Calculated properties

1. Si$_2$CN$_4$ (No. 41), carbon-site tungsten: DFT (r2SCAN) Bader charge of the W atom (defect charge +2) 2.43 e, Bader charge of the W atom (defect charge +1) 2.08 e, Bader charge of the W atom (defect charge 0) 2.37 e, Bader charge of the W atom (defect charge -1) 1.99 e, Bader charge of the W atom (defect charge -2) 2.27 e, Bader charge of the W atom (defect charge -3) 2.08 e
2. MgAl2O4 spinel (Fd-3m), W on Mg's site: DFT (r2SCAN) (remark: this charge state isn't settled) Bader charge of the W atom (defect charge -1) 0.70 e
3. rhombohedral LaAlO$_3$ (No. 167), tungsten interstitial defect: DFT (r2SCAN) (remark: this charge state isn't settled) Bader charge of the W atom (defect charge +1) 1.14 e, Bader charge of the W atom (defect charge 0) 0.98 e
4. tungsten substituted for molybdenum in a stack of amorphous Al$_2$O$_3$ sandwiched between Mo(110) electrodes with 6.2 extra oxygen atoms per square nanometer, in the interfacial atomic layer of the electrode at interface 1, 6 Mo and 3 O nearest neighbours, areal density 8.9×10¹³ cm⁻²: hybrid DFT (HSE06) (remark: one site in one model) Bader charge of the W atom 0.68 e